Task: estimate the PET-OMat-S (machine-learned potential) result for Cs2AgRhCl6 in Fm-3m.
Answer: shear modulus (Hill average) 8.76 GPa, Young's modulus (Hill average) 23.75 GPa, elastic constant C11 34.15 GPa, elastic constant C12 24.19 GPa, elastic constant C44 12.77 GPa and Poisson's ratio (Hill average) 0.356